First-principles data

single Cu adatom on the Co(0001) surface alloy with 25 at.% Ir in the outermost layer
functional: transition-state theory on r2SCAN+rVV10 with RPBE's prefactor
remark: not checked against measurements; the added element's arrangement is assumed
rate per path of hopping in the easiest direction (25 °C): 2.2e+10 s⁻¹
rate per path of hopping in the easiest direction (100 °C): 5.2e+10 s⁻¹

single Ru adatom on the Ta(110) surface alloy with 25 at.% Pt in the outermost layer
functional: transition-state theory on RPBE with r2SCAN+rVV10's prefactor
remark: not checked against measurements; the added element's arrangement is assumed
rate per path of hopping in the easiest direction (25 °C): 3.4e-05 s⁻¹
rate per path of hopping in the easiest direction (100 °C): 0.083 s⁻¹
rate per path of hopping in the easiest direction (250 °C): 600 s⁻¹
rate per path of hopping in the easiest direction (400 °C): 82000 s⁻¹

isolated Mo atom on pristine W$_{2}$N(001) (tetragonal, prototype β-Mo$_{2}$N)
functional: transition-state theory on rev-vdW-DF2
remark: the same calculation in r2SCAN+rVV10 missed its lab check on barriers; the adatom is metastable, as it's lower once it enters or rearranges the surface; the surface is metastable, as it has a lower form
rate per path of hopping in the easiest direction (25 °C): 2.3e-05 s⁻¹
rate per path of hopping in the easiest direction (100 °C): 0.056 s⁻¹
rate per path of hopping in the easiest direction (250 °C): 410 s⁻¹
rate per path of hopping in the easiest direction (400 °C): 56000 s⁻¹

single Mo adatom on one layer of pseudomorphic Pd on Ru(0001)
functional: transition-state theory on PBEsol with r2SCAN+rVV10's prefactor
remark: not checked against measurements; functionals disagree on its spin; the added element's arrangement is assumed; only a scale, as the barrier is under 3 kT
rate per path of hopping in the easiest direction (250 °C): 7e+10 s⁻¹
rate per path of hopping in the easiest direction (400 °C): 1.3e+11 s⁻¹

Rh adatom on Rh(111), 1.5% biaxial tension
functional: transition-state theory on PBEsol
remark: not checked against measurements; functionals disagree on its spin
rate per path of hopping in the easiest direction (25 °C): 1.3e+09 s⁻¹
rate per path of hopping in the easiest direction (100 °C): 6e+09 s⁻¹
rate per path of hopping in the easiest direction (250 °C): 3.5e+10 s⁻¹
rate per path of hopping in the easiest direction (400 °C): 9.1e+10 s⁻¹

single Ir atom adsorbed on Cu(111) at a biaxial strain of −3%
functional: transition-state theory on RPBE with r2SCAN+rVV10's prefactor
remark: not checked against measurements
rate per path of hopping in the easiest direction (25 °C): 3.5e+10 s⁻¹
rate per path of hopping in the easiest direction (100 °C): 7.8e+10 s⁻¹

single Nb adatom supported on a MoS$_{2}$ monolayer sheet
functional: transition-state theory on r2SCAN+rVV10
remark: this method missed its lab check on barriers
rate per path of hopping in the easiest direction (25 °C): 17 s⁻¹
rate per path of hopping in the easiest direction (100 °C): 3700 s⁻¹
rate per path of hopping in the easiest direction (250 °C): 1.6e+06 s⁻¹
rate per path of hopping in the easiest direction (400 °C): 4.9e+07 s⁻¹

hydrogen adatom on tungsten (110)
functional: transition-state theory on PBEsol with r2SCAN+rVV10's prefactor
remark: the same calculation in r2SCAN+rVV10 missed its lab check on barriers
rate per path of hopping in the easiest direction (25 °C): 3.4e+11 s⁻¹

single Ni adatom supported on a WSe$_{2}$ monolayer sheet
functional: transition-state theory on rev-vdW-DF2 with r2SCAN+rVV10's prefactor
remark: the same calculation in r2SCAN+rVV10 missed its lab check on barriers
rate per path of hopping in the easiest direction (25 °C): 0.00052 s⁻¹
rate per path of hopping in the easiest direction (100 °C): 0.88 s⁻¹
rate per path of hopping in the easiest direction (250 °C): 4200 s⁻¹
rate per path of hopping in the easiest direction (400 °C): 460000 s⁻¹

chlorine adatom on iridium (111)
functional: transition-state theory on RPBE with r2SCAN+rVV10's prefactor
remark: the same calculation in r2SCAN+rVV10 missed its lab check on barriers; only a scale, as the barrier is under 3 kT
rate per path of hopping in the easiest direction (250 °C): 2.3e+11 s⁻¹
rate per path of hopping in the easiest direction (400 °C): 4.3e+11 s⁻¹

aluminum adatom on gold (111)
functional: transition-state theory on PBEsol with r2SCAN+rVV10's prefactor
remark: the same calculation in r2SCAN+rVV10 missed its lab check on barriers
rate per path of hopping in the easiest direction (25 °C): 1.1e+11 s⁻¹

silver adatom on palladium (100)
functional: transition-state theory on r2SCAN+rVV10 with PBEsol's prefactor
remark: this method missed its lab check on barriers; the slab's magnetism may be an artefact
rate per path of hopping in the easiest direction (25 °C): 2700 s⁻¹
rate per path of hopping in the easiest direction (100 °C): 170000 s⁻¹
rate per path of hopping in the easiest direction (250 °C): 2e+07 s⁻¹
rate per path of hopping in the easiest direction (400 °C): 2.7e+08 s⁻¹